Computed values

gaseous Si2HCl5, name: pentachlorodisilane / binary-encounter-Bethe (BEB) theory on G0W0 levels//ωB97X-D3(BJ) (remark: not checked against measurements) / electron-impact ionization rate coefficient (Maxwellian electrons, kT = 2 eV): 3.4e-16 m³/s / electron-impact ionization rate coefficient (Maxwellian electrons, kT = 3 eV): 3.6e-15 m³/s / electron-impact ionization rate coefficient (Maxwellian electrons, kT = 5 eV): 2.8e-14 m³/s / electron-impact ionization rate coefficient (Maxwellian electrons, kT = 10 eV): 1.6e-13 m³/s
gaseous Al(NMe2)2, name: bis(dimethylamido)aluminium / binary-encounter-Bethe (BEB) theory on G0W0 levels//ωB97X-D3(BJ) (remark: not checked against measurements) / electron-impact ionization rate coefficient (Maxwellian electrons, kT = 2 eV): 1.1e-15 m³/s / electron-impact ionization rate coefficient (Maxwellian electrons, kT = 3 eV): 6.5e-15 m³/s / electron-impact ionization rate coefficient (Maxwellian electrons, kT = 5 eV): 3.4e-14 m³/s / electron-impact ionization rate coefficient (Maxwellian electrons, kT = 10 eV): 1.6e-13 m³/s
gaseous TaO(OH)(OtBu)2, name: bis(tert-butoxo)(hydroxo)oxotantalum / binary-encounter-Bethe (BEB) theory on Hartree-Fock orbitals with an ωB97M-V threshold (remark: not checked against measurements) / electron-impact ionization rate coefficient (Maxwellian electrons, kT = 2 eV): 2.9e-16 m³/s / electron-impact ionization rate coefficient (Maxwellian electrons, kT = 3 eV): 3.2e-15 m³/s / electron-impact ionization rate coefficient (Maxwellian electrons, kT = 5 eV): 2.7e-14 m³/s / electron-impact ionization rate coefficient (Maxwellian electrons, kT = 10 eV): 1.7e-13 m³/s
gaseous SiF2, name: silicon difluoride / binary-encounter-Bethe (BEB) theory on G0W0 levels//ωB97X-D3(BJ) (remark: not checked against measurements) / electron-impact ionization rate coefficient (Maxwellian electrons, kT = 2 eV): 6.1e-17 m³/s / electron-impact ionization rate coefficient (Maxwellian electrons, kT = 3 eV): 5.9e-16 m³/s / electron-impact ionization rate coefficient (Maxwellian electrons, kT = 5 eV): 4.5e-15 m³/s / electron-impact ionization rate coefficient (Maxwellian electrons, kT = 10 eV): 2.8e-14 m³/s
gaseous Mo(C2H4)(CO)3, name: tricarbonyl(ethylene)molybdenum / binary-encounter-Bethe (BEB) theory on G0W0 levels//ωB97X-D3(BJ) (remark: not checked against measurements) / electron-impact ionization rate coefficient (Maxwellian electrons, kT = 2 eV): 1.2e-15 m³/s / electron-impact ionization rate coefficient (Maxwellian electrons, kT = 3 eV): 6.8e-15 m³/s / electron-impact ionization rate coefficient (Maxwellian electrons, kT = 5 eV): 3.5e-14 m³/s / electron-impact ionization rate coefficient (Maxwellian electrons, kT = 10 eV): 1.6e-13 m³/s
gaseous MgI(NH2), name: amidoiodomagnesium / binary-encounter-Bethe (BEB) theory on G0W0 levels//ωB97X-D3(BJ) (remark: not checked against measurements) / electron-impact ionization rate coefficient (Maxwellian electrons, kT = 2 eV): 6.8e-16 m³/s / electron-impact ionization rate coefficient (Maxwellian electrons, kT = 3 eV): 4.7e-15 m³/s / electron-impact ionization rate coefficient (Maxwellian electrons, kT = 5 eV): 2.5e-14 m³/s / electron-impact ionization rate coefficient (Maxwellian electrons, kT = 10 eV): 1e-13 m³/s
gaseous GeH2Me2, name: dimethylgermane / binary-encounter-Bethe (BEB) theory on G0W0 levels//ωB97X-D3(BJ) (remark: not checked against measurements) / electron-impact ionization rate coefficient (Maxwellian electrons, kT = 2 eV): 2.1e-16 m³/s / electron-impact ionization rate coefficient (Maxwellian electrons, kT = 3 eV): 2e-15 m³/s / electron-impact ionization rate coefficient (Maxwellian electrons, kT = 5 eV): 1.5e-14 m³/s / electron-impact ionization rate coefficient (Maxwellian electrons, kT = 10 eV): 7.8e-14 m³/s
gaseous Pt(CO)3(PH3), name: tricarbonyl(phosphine)platinum / binary-encounter-Bethe (BEB) theory on G0W0 levels//ωB97X-D3(BJ) (remark: not checked against measurements) / electron-impact ionization rate coefficient (Maxwellian electrons, kT = 2 eV): 8.4e-16 m³/s / electron-impact ionization rate coefficient (Maxwellian electrons, kT = 3 eV): 5.4e-15 m³/s / electron-impact ionization rate coefficient (Maxwellian electrons, kT = 5 eV): 3e-14 m³/s / electron-impact ionization rate coefficient (Maxwellian electrons, kT = 10 eV): 1.5e-13 m³/s